DFT results

DFT (r2SCAN) run on rhombohedral AmSb₅O₁₂ in R3̄m, 121Sb Mössbauer spectroscopy finished: average isomer shift relative to InSb = 3.40 mm/s
r2SCAN+rVV10 run on monoclinic RbK₂SnSb₃ in Cm, 121Sb Mössbauer spectroscopy finished: average isomer shift relative to InSb = -0.44 mm/s
DFT (r2SCAN) run on hexagonal Mn₄Sb₃Te in P6̄m2, 121Sb Mössbauer spectroscopy finished: average isomer shift relative to InSb = -0.14 mm/s
DFT (r2SCAN) run on Ba3Sb2O6 in P-1, 121Sb Mössbauer spectrum finished: average isomer shift relative to InSb = -0.06 mm/s
DFT (r2SCAN) run on tetragonal Sr₂NiPt₄Sb₃ in P4̄m2, 121Sb Mössbauer spectroscopy finished: average isomer shift relative to InSb = 1.78 mm/s
r2SCAN+rVV10 run on AlSb3Se6 in P21/m, 121Sb Mössbauer spectrum finished: average isomer shift relative to InSb = -6.62 mm/s
DFT (r2SCAN) run on Sr2RhPt3Sb4 in P-4m2, 121Sb Mössbauer spectrum finished: average isomer shift relative to InSb = 0.75 mm/s
DFT (r2SCAN) run on V7Sb3O24 in P1, 121Sb Mössbauer spectrum finished: average isomer shift relative to InSb = 9.05 mm/s
DFT (r2SCAN) run on tetragonal Ca₂Pd₄GaSb₃ in P4̄m2, 121Sb Mössbauer spectroscopy finished: average isomer shift relative to InSb = 1.39 mm/s
r2SCAN+rVV10 run on tetragonal Sr₂Ag₄SnSb₃ in P4̄m2, 121Sb Mössbauer spectroscopy finished: average isomer shift relative to InSb = 0.58 mm/s
r2SCAN+rVV10 run on monoclinic Ba₂Sr₂Sb₃ in C2/m, 121Sb Mössbauer spectroscopy finished: average isomer shift relative to InSb = 1.01 mm/s
DFT (r2SCAN) run on monoclinic Sc₄Co₃Sb₄ in Pm, 121Sb Mössbauer spectroscopy finished: average isomer shift relative to InSb = 2.29 mm/s
r2SCAN+rVV10 run on CdSb6S8I4 in P-1, 121Sb Mössbauer spectrum finished: average isomer shift relative to InSb = -5.83 mm/s
r2SCAN+rVV10 run on orthorhombic LaAg₂Sb₂ in Cmcm, 121Sb Mössbauer spectroscopy finished: average isomer shift relative to InSb = -0.19 mm/s
r2SCAN+rVV10 run on monoclinic ordered Rb₁.₅K₀.₅CuSb in Pm, 121Sb Mössbauer spectroscopy finished: average isomer shift relative to InSb = 1.36 mm/s
DFT (r2SCAN) run on CrNi3Sb4 in P-3m1, 121Sb Mössbauer spectrum finished: average isomer shift relative to InSb = 0.53 mm/s
DFT (r2SCAN) run on Fe3CuSb8 in P2/m, 121Sb Mössbauer spectrum finished: average isomer shift relative to InSb = -0.81 mm/s
DFT (r2SCAN) run on orthorhombic Sc₇C₂Sb₃ in Cmmm, 121Sb Mössbauer spectroscopy finished: average isomer shift relative to InSb = 1.52 mm/s
r2SCAN+rVV10 run on monoclinic Sb₂F₇ in P2₁/m, 121Sb Mössbauer spectroscopy finished: average isomer shift relative to InSb = -3.32 mm/s
r2SCAN+rVV10 run on tetragonal La₂InSb₄ in P4̄m2, 121Sb Mössbauer spectroscopy finished: average isomer shift relative to InSb = -0.19 mm/s
DFT (r2SCAN) run on tetragonal La₂Ir₄AuSb₃ in P4̄m2, 121Sb Mössbauer spectroscopy finished: average isomer shift relative to InSb = 2.38 mm/s
r2SCAN+rVV10 run on orthorhombic La₃Sb₂O in Pnma, 121Sb Mössbauer spectroscopy finished: average isomer shift relative to InSb = 1.29 mm/s
r2SCAN+rVV10 run on orthorhombic Ba₃Sb₄ in Fdd2, 121Sb Mössbauer spectroscopy finished: average isomer shift relative to InSb = -0.17 mm/s
r2SCAN+rVV10 run on orthorhombic BaRuSb₂ in Cmcm, 121Sb Mössbauer spectroscopy finished: average isomer shift relative to InSb = 0.41 mm/s
DFT (r2SCAN) run on tetragonal Sr₂Pd₄CuSb₃ in P4̄m2, 121Sb Mössbauer spectroscopy finished: average isomer shift relative to InSb = 1.39 mm/s
r2SCAN+rVV10 run on monoclinic RuPtSb₆ in C2/m, 121Sb Mössbauer spectroscopy finished: average isomer shift relative to InSb = -0.39 mm/s
DFT (r2SCAN) run on La2Pd5Sb3 in Cmc21, 121Sb Mössbauer spectrum finished: average isomer shift relative to InSb = 1.67 mm/s
DFT (r2SCAN) run on HfTi3Sb2 in Pmc21, 121Sb Mössbauer spectrum finished: average isomer shift relative to InSb = 2.44 mm/s
DFT (r2SCAN) run on tetragonal NdCoSb₂ in P4/nmm, 121Sb Mössbauer spectroscopy finished: average isomer shift relative to InSb = 0.17 mm/s
DFT (r2SCAN) run on monoclinic SrPt₃Sb₂ in C2/m, 121Sb Mössbauer spectroscopy finished: average isomer shift relative to InSb = 1.24 mm/s
DFT (r2SCAN) run on hexagonal NaZn₄Sb₃ in P6₃/mmc, 121Sb Mössbauer spectroscopy finished: average isomer shift relative to InSb = 0.64 mm/s
DFT (r2SCAN) run on tetragonal La₂Ni₄IrSb₃ in P4̄m2, 121Sb Mössbauer spectroscopy finished: average isomer shift relative to InSb = 1.99 mm/s